LiTiO2 (No. 141)
functional: PBE
cell parameter a: 4.071 Å
c: 8.500 Å

ordered GeS0.25Se0.75 (No. 26), nanosheet, 2-layer
functional: rev-vdW-DF2
remark: doubtful
EA: 3.76 eV

Cu4OS (No. 215)
functional: PBEsol
cell parameter a: 4.541 Å
ρ_calc: 5.361 g/cc
mean nearest-neighbour distance: 1.880 Å
shortest interatomic distance: 1.837 Å

BiSb5Te9 (Cm)
functional: PET-OMat-S+D3(BJ) (machine-learned potential)
average volume per atom: 32.4 Å^3/atom